Calculations on interstitial helium (He(i)) diffusion in IrO2 (space group P42/mnm, no. 136) (in the slowest direction, within the (001) plane) with r2SCAN + harmonic transition-state theory (remark: not checked against measurements; rough, as the barrier is comparable to kT) yield a log10 of the diffusivity in m²/s (100 °C) of -28.7, a log10 of the diffusivity in m²/s (400 °C) of -18.9, a log10 of the diffusivity in m²/s (800 °C) of -14.3, an activation energy of diffusion (Arrhenius slope at 400 °C) of 1.62 eV and a log10 of the diffusion prefactor D0 in m²/s (400 °C) of -6.7.
Calculations on interstitial nitrogen (N(i)) diffusion in Ni2Al3 (space group P-3m1, no. 164) (in the fastest direction, within the (001) plane) with r2SCAN + harmonic transition-state theory (remark: not checked against measurements; the lowest interstitial has a host atom off its site, which may take a high barrier to reach; in the undisturbed crystal it would dissolve less, bind to vacancies more strongly and perhaps move faster; the barrier within one plane is at rougher settings; one hop wasn't confirmed by a DFT saddle, so a barrier may be higher; reaching this path from the most stable site may cost more) yield a log10 of the diffusivity in m²/s (100 °C) of -17.1, a log10 of the diffusivity in m²/s (400 °C) of -13.0, a log10 of the diffusivity in m²/s (800 °C) of -11.1, an activation energy of diffusion (Arrhenius slope at 400 °C) of 0.68 eV and a log10 of the diffusion prefactor D0 in m²/s (400 °C) of -7.8.
Calculations on interstitial bromine (Br(i)) diffusion in VSi2 (space group P6222, no. 180) (at rest Br takes a site of Si and pushes that atom out, in the slowest direction, along [001]) with RPBE + harmonic transition-state theory on rescaled r2SCAN geometries and vibrations (remark: not checked against measurements; the lowest interstitial has a host atom off its site, which may take a high barrier to reach; in the undisturbed crystal it would dissolve less, bind to vacancies much more strongly and perhaps move faster; the small cell strains the saddle, raising its energy; most of the impurity would be trapped at vacancies, so a measured diffusivity would be lower) yield a log10 of the diffusivity in m²/s (100 °C) of -28.5, a log10 of the diffusivity in m²/s (400 °C) of -19.1, a log10 of the diffusivity in m²/s (800 °C) of -14.9, an activation energy of diffusion (Arrhenius slope at 400 °C) of 1.56 eV and a log10 of the diffusion prefactor D0 in m²/s (400 °C) of -7.5.
Calculations on interstitial helium (He(i)) diffusion in Al (space group Fm-3m, no. 225) with r2SCAN+rVV10 + harmonic transition-state theory on rescaled r2SCAN geometries and vibrations (remark: not checked against measurements; rough, as the barrier is comparable to kT; most of the impurity would be trapped at vacancies, so a measured diffusivity would be lower) yield a log10 of the diffusivity in m²/s (100 °C) of -7.8, a log10 of the diffusivity in m²/s (400 °C) of -7.2, a log10 of the diffusivity in m²/s (800 °C) of -6.9, an activation energy of diffusion (Arrhenius slope at 400 °C) of 0.10 eV and a log10 of the diffusion prefactor D0 in m²/s (400 °C) of -6.5.
Calculations on interstitial bromine (Br(i)) diffusion in Pt (space group Fm-3m, no. 225) with r2SCAN+rVV10 + harmonic transition-state theory on rescaled r2SCAN geometries and vibrations (remark: not checked against measurements; run without spin, though r2SCAN would give the crystal moments; the small cell strains the interstitial, raising its energy; the small cell strains the saddle, raising its energy; most of the impurity would be trapped at vacancies, so a measured diffusivity would be lower) yield a log10 of the diffusivity in m²/s (100 °C) of -13.1, a log10 of the diffusivity in m²/s (400 °C) of -10.1, a log10 of the diffusivity in m²/s (800 °C) of -8.7, an activation energy of diffusion (Arrhenius slope at 400 °C) of 0.50 eV and a log10 of the diffusion prefactor D0 in m²/s (400 °C) of -6.4.
Calculations on interstitial phosphorus (P(i)) diffusion in HfN (space group Fm-3m, no. 225) (at rest P takes a site of N and pushes that atom out) with r2SCAN+rVV10 + harmonic transition-state theory on rescaled r2SCAN geometries and vibrations (remark: not checked against measurements; the small cell strains the interstitial, raising its energy; the small cell strains the saddle, raising its energy; most of the impurity would be trapped at vacancies, so a measured diffusivity would be lower) yield a log10 of the diffusivity in m²/s (100 °C) of -50.1, a log10 of the diffusivity in m²/s (400 °C) of -30.6, a log10 of the diffusivity in m²/s (800 °C) of -21.6, an activation energy of diffusion (Arrhenius slope at 400 °C) of 3.24 eV and a log10 of the diffusion prefactor D0 in m²/s (400 °C) of -6.4.
With RPBE + harmonic transition-state theory on rescaled r2SCAN geometries and vibrations, we obtain for interstitial carbon (C(i)) diffusion in RhSi (space group Pnma, no. 62) (in the fastest direction, along [100]) (remark: not checked against measurements) a log10 of the diffusivity in m²/s (100 °C) of -20.7, a log10 of the diffusivity in m²/s (400 °C) of -14.2, a log10 of the diffusivity in m²/s (800 °C) of -11.3, an activation energy of diffusion (Arrhenius slope at 400 °C) of 1.06 eV and a log10 of the diffusion prefactor D0 in m²/s (400 °C) of -6.3.
Calculations on interstitial hydrogen (H(i)) diffusion in Ta (space group P42/mnm, no. 136) (no tunneling, in the fastest direction, nearly isotropic) with PBEsol + harmonic transition-state theory on rescaled r2SCAN geometries and vibrations (remark: the same calculation in r2SCAN missed its lab check on activation energies) yield a log10 of the diffusivity in m²/s (100 °C) of -12.6, a log10 of the diffusivity in m²/s (400 °C) of -9.7, a log10 of the diffusivity in m²/s (800 °C) of -8.4, an activation energy of diffusion (Arrhenius slope at 400 °C) of 0.47 eV and a log10 of the diffusion prefactor D0 in m²/s (400 °C) of -6.1.
Calculations on interstitial argon (Ar(i)) diffusion in CoAl (space group Pm-3m, no. 221) with r2SCAN+rVV10 + harmonic transition-state theory on rescaled r2SCAN geometries and vibrations (remark: not checked against measurements; run without spin, though r2SCAN would give the crystal moments; the small cell strains the interstitial, raising its energy; the small cell strains the saddle, raising its energy; most of the impurity would be trapped at vacancies, so a measured diffusivity would be lower) yield a log10 of the diffusivity in m²/s (100 °C) of -10.5, a log10 of the diffusivity in m²/s (400 °C) of -9.0, a log10 of the diffusivity in m²/s (800 °C) of -8.3, an activation energy of diffusion (Arrhenius slope at 400 °C) of 0.25 eV and a log10 of the diffusion prefactor D0 in m²/s (400 °C) of -7.1.
Calculations on interstitial fluorine (F(i)) diffusion in MoN (space group Pnma, no. 62) (in the fastest direction, along [010]) with PBEsol + harmonic transition-state theory on rescaled r2SCAN geometries and vibrations (remark: not checked against measurements; the small cell strains the saddle, raising its energy; most of the impurity would be trapped at vacancies, so a measured diffusivity would be lower) yield a log10 of the diffusivity in m²/s (100 °C) of -30.5, a log10 of the diffusivity in m²/s (400 °C) of -19.8, a log10 of the diffusivity in m²/s (800 °C) of -14.8, an activation energy of diffusion (Arrhenius slope at 400 °C) of 1.79 eV and a log10 of the diffusion prefactor D0 in m²/s (400 °C) of -6.4.
Calculations on interstitial hydrogen (H(i)) diffusion in NbB2 (space group P6/mmm, no. 191) (no tunneling, in the slowest direction, along [001]) with RPBE + harmonic transition-state theory on rescaled r2SCAN geometries and vibrations (remark: not checked against measurements; the real crystal is probably full of vacancies, unlike this ideal one; most of the impurity would be trapped at vacancies, so a measured diffusivity would be lower) yield a log10 of the diffusivity in m²/s (100 °C) of -21.3, a log10 of the diffusivity in m²/s (400 °C) of -14.4, a log10 of the diffusivity in m²/s (800 °C) of -11.2, an activation energy of diffusion (Arrhenius slope at 400 °C) of 1.15 eV and a log10 of the diffusion prefactor D0 in m²/s (400 °C) of -5.8.
With r2SCAN+rVV10 + harmonic transition-state theory on rescaled r2SCAN geometries and vibrations, we obtain for interstitial carbon (C(i)) diffusion in Ta4N3 (space group I4/mmm, no. 139) (on the way C takes a site of N and pushes that atom out, in the slowest direction, along [001]) (remark: not checked against measurements; a lower path may have been missed) a log10 of the diffusivity in m²/s (100 °C) of -67.8, a log10 of the diffusivity in m²/s (400 °C) of -39.6, a log10 of the diffusivity in m²/s (800 °C) of -26.6, an activation energy of diffusion (Arrhenius slope at 400 °C) of 4.68 eV and a log10 of the diffusion prefactor D0 in m²/s (400 °C) of -4.6.